First-principles data

| Formula | Case | Theory | Remark | Result |
|---|---|---|---|---|
| Si(111), with one Cl on each top Si atom | etch step F2(g) → F (on its neighbour Si) + F (on the site's own Si), with the surface's Si-Si and Si-Si (the named bond) parted, and Si-Cl formed (the first reaction of F2 near the Si-Si back bond of (*Si)2SiCl2; once the site has reacted with 1 Cl2), 1.15 nm² cell | transition-state theory on HSE06-D3(BJ)//r2SCAN+rVV10 | r2SCAN+rVV10 missed its lab check on barriers; a structure isn't fully relaxed; an adsorbed atom starts beneath the surface; another bond may react more easily; includes the strain of a crowded layer | log10 of the rate of crossing the barrier in s⁻¹ (from the gas at 1 Torr, per free site, 25 °C) -9.5; log10 of the rate of crossing the barrier in s⁻¹ (from the gas at 1 Torr, per free site, 250 °C) -3.9; log10 of the rate of crossing the barrier in s⁻¹ (from the gas at 1 Torr, per free site, 600 °C) -0.7 |
| bare α-quartz SiO2(0001) reconstructed into surface Si–O–Si bridges | etch step (*O)SiF3 + HCl(g) → *OH + SiClF3(g) (HCl breaking the last Si-O back bond; once the site has reacted with 3 HF), 1.44 nm² cell | transition-state theory on r2SCAN+rVV10 | this method missed its lab check on barriers | log10 of the rate of crossing the barrier in s⁻¹ (from the gas at 1 Torr, per free site, 25 °C) -16.1; log10 of the rate of crossing the barrier in s⁻¹ (from the gas at 1 Torr, per free site, 250 °C) -8.3; log10 of the rate of crossing the barrier in s⁻¹ (from the gas at 1 Torr, per free site, 600 °C) -4.1; log10 of the rate constant of crossing the barrier in s⁻¹ (from the adsorbed state, 25 °C) -10.6; log10 of the rate constant of crossing the barrier in s⁻¹ (from the adsorbed state, 250 °C) -1.4 |